DFT (r2SCAN) gives the (100) facet of Sc5SiSe4 [I4/m] (4.3 Å thick film) a workfunction of 3.2 eV.
MS-PBEl gives the (11-20) facet of Hf2Te3 [R-3] (10.3 Å thick film) a workfunction of 4.5 eV.